First-principles data

With HSE06 hybrid DFT, we obtain for an isolated sheet of AsN an ionization potential (IP) of 5.74 eV.
With HSE06@PBE, we obtain for monoclinic GaInO₃(100) surface (space group C2/m) (12.7 Å thick film) (remark: doubtful: the step to a band edge, which was taken from another method's bands, may not hold here) an ionization potential (IP) of 7.95 eV.
Calculations on the (001) surface of rutile-type CaBr2 (space group P42/mnm) (4.4 Å film) with r2SCAN meta-GGA yield an ionization potential (IP) of 7.71 eV.
With DFT-LDA, we obtain for a sheet of ZrSn2S6 (space group C2/m) (1 layer) an ionization potential (IP) of 6.80 eV.
Calculations on CO₃Rb₂(101̄1) surface (space group P6₃/mcm) (6.1 Å thick film) with r2SCAN meta-GGA yield an ionization potential (IP) of 3.37 eV.
With PBE+D3(BJ), we obtain for an isolated sheet of F₄Pb (space group I4/mmm) (1 layer thick) an ionization potential (IP) of 10.51 eV.
Calculations on an isolated sheet of Hf₂S₄Se₃TeZr₂ with AM05 (remark: doubtful) yield an ionization potential (IP) of 5.32 eV.
With revPBE+D3(BJ), we obtain for an isolated sheet of MgO₃Sn₂ (space group Cmc2₁) (1 layer thick) an ionization potential (IP) of 4.76 eV.
With HSE06@PBE, we obtain for a (110) thin film of AsIn (approx. thickness 11 Å, Sb instead of the outermost As) an ionization potential (IP) of 4.78 eV.
Calculations on an isolated sheet of ordered GeAs₀.₅P₀.₅ (space group Cm) (1 layer thick) with PBE+D3(BJ) yield an ionization potential (IP) of 5.40 eV.
Calculations on an isolated sheet of SSeSn (space group P3m1) (2 layers thick) with r²SCAN+rVV10 yield an ionization potential (IP) of 6.35 eV.
With RPBE+D3, we obtain for a sheet of In2SeS (space group R3m) (2 layers) (remark: doubtful) an ionization potential (IP) of 5.61 eV.
With DFT-LDA, we obtain for ordered Na₀.₅K₀.₅Cl(112̄0) surface (space group R3̄m) (6.4 Å thick film) an ionization potential (IP) of 6.02 eV.
Calculations on a (100) film of CsNa2BO3 (about 9 Å thick, with Se for the outermost O) with RPBE yield an ionization potential (IP) of 3.18 eV.
Calculations on MgO₃Zn₂(010) surface (space group Imm2) (19.4 Å thick film) with DFT (PBEsol) yield an ionization potential (IP) of 6.20 eV.
Calculations on an isolated sheet of GaInSeTe (space group R3m) (1 layer thick) with PBE+D3(BJ) (remark: doubtful) yield an ionization potential (IP) of 4.89 eV.
With DFT (PBEsol), we obtain for the (11-20) surface of MgZnO2 (space group R-3m) (7.5 Å film) an ionization potential (IP) of 4.71 eV.
Calculations on AuGe₄K₃(100) surface (space group Pmmn) (13.1 Å thick film) with r2SCAN meta-GGA yield an ionization potential (IP) of 3.06 eV.
Calculations on an isolated sheet of Al₇GaS₄Se₂Te₂ with DFT (PBEsol) yield an ionization potential (IP) of 5.41 eV.
With DFT (PBEsol), we obtain for Ga₅InP₆(010) surface (space group Cm) (11.7 Å thick film) an ionization potential (IP) of 5.34 eV.
Calculations on the (010) surface of Ta2O5 (space group Cmmm) (13.0 Å film) with DFT (PBE) yield an ionization potential (IP) of 5.56 eV.
With r2SCAN meta-GGA, we obtain for rock salt OZn(001) surface (space group Fm3̄m) (17.1 Å thick film) an ionization potential (IP) of 5.26 eV. Experimentally, OZn (P63mc) has an ionisation energy of 7.3 eV (n-type, depends on adsorbed gases).
With PBE+D3, we obtain for AgIO₄(100) surface (space group I4̄2m) (5.2 Å thick film) an ionization potential (IP) of 6.68 eV.
With r2SCAN meta-GGA, we obtain for HfOTe(112̄0) surface (space group P3m1) (5.3 Å thick film) an ionization potential (IP) of 5.48 eV.